Calculated properties

Q: What does rev-vdW-DF2//r2SCAN+rVV10 give for the reaction PhNMe2 → C8H10N* + H* (by C-H scission; PhNMe2 = N,N-dimethylaniline) on clean (0001) facet of Ru (1.01 nm² of surface per supercell) (remark: not checked against measurements)?
A: The final-state energy with products adsorbed, relative to reactants at infinite separation is -3.30 eV.